Computed values

Crystal  System  Theory  Remark  Result
hydroxylated (101) face of α-cristobalite SiO2 with 4.9 OH nm⁻² present as single silanols  band of the O-H stretch of OH bonded to Si (one mode per cell) at the reacting site before the step Hf-O-H* + ZrCl4 → Hf-O-ZrCl3* + HCl (earlier: HfCl4 binds at O-H and loses Cl as HCl, then H2O replaces the grafted group's Cl with OH, releasing HCl (three times)), supercell cross-section 1.6 nm²  rev-vdW-DF2  -  average length of the stretching bonds 0.974 Å
amorphous ternary oxide containing indium and gallium in a mole ratio of 2 to 1  In atom (bonded to 5 O; to 6 O without the defect; 3.65 Å from the defect) at an O vacancy holding one H (charge +1; as H on metal; the missing O was bonded to 2 In and 2 Ga; nearest metals Ga at 1.8 Å, Ga at 2.6 Å, In at 2.7 Å, Ga at 3.5 Å and Ga at 3.5 Å)  r2SCAN meta-GGA  such values missed their lab check, which had only other elements; a learned potential made the glass; includes a lasting rearrangement of the glass  nuclear quadrupole interaction constant C_Q(¹¹⁵In) -276 MHz; quadrupole asymmetry parameter η 0.19